Calculated properties

With DFT (r2SCAN), we obtain for lacunar spinel GaNb$_4$Se$_8$ (remark: has imaginary modes; without LO-TO splitting) a highest Γ-point phonon frequency of 293 cm-1.

With DFT (r2SCAN), we obtain for RhSbTe (P213) (remark: without LO-TO splitting) a highest Γ-point phonon frequency of 217 cm-1.

Calculations on GdMoO$_4$ (I4$_1$/amd, #141) with r²SCAN+U (remark: has imaginary modes; without LO-TO splitting) yield a highest Γ-point phonon frequency of 888 cm-1.

With DFT (r2SCAN), we obtain for V3GeC (Cmcm) (remark: without LO-TO splitting) a highest Γ-point phonon frequency of 724 cm-1.

With r²SCAN+rVV10, we obtain for potassium disulfide (P$\bar{6}$2m, #189) (remark: without LO-TO splitting) a highest Γ-point phonon frequency of 483 cm-1.

With DFT (r2SCAN), we obtain for Ga$_3$VO$_7$ (R3m, #160) (remark: without LO-TO splitting) a highest Γ-point phonon frequency of 1014 cm-1.

With DFT (r2SCAN), we obtain for CaFe$_2$P$_2$ (I4/mmm, #139) (remark: without LO-TO splitting) a highest Γ-point phonon frequency of 375 cm-1.

Calculations on Tl$_6$SI$_4$ (P4/mnc, #128) with r²SCAN+rVV10 (remark: without LO-TO splitting) yield a highest Γ-point phonon frequency of 179 cm-1.

Calculations on CsHSi$_2$O$_5$ (Pnma, #62) with DFT (r2SCAN) (remark: has imaginary modes; without LO-TO splitting) yield a highest Γ-point phonon frequency of 1403 cm-1.

Calculations on HoCoC$_2$ (Amm2, #38) with DFT (r2SCAN) (remark: without LO-TO splitting) yield a highest Γ-point phonon frequency of 1327 cm-1.

With DFT (r2SCAN), we obtain for Mg$_2$(SO$_3$)(SO$_4$) (P$\bar{1}$, #2) (remark: without LO-TO splitting) a highest Γ-point phonon frequency of 1254 cm-1.

With r²SCAN+rVV10, we obtain for BaYAuTe$_3$ (P2$_1$/m, #11) (remark: without LO-TO splitting) a highest Γ-point phonon frequency of 180 cm-1.